Simulation summary

* Na$_{3}$Cu$_{3}$P$_{2}$Se$_{2}$S$_{6}$ in P1: r2SCAN mean Se–neighbor distance (2 nearest neighbors) 2.337 Å